Calculated properties

monoclinic C$_{18}$H$_{12}$F$_2$O$_6$ (No. 14) by hybrid DFT (HSE06) → theoretical bandgap 4.96 eV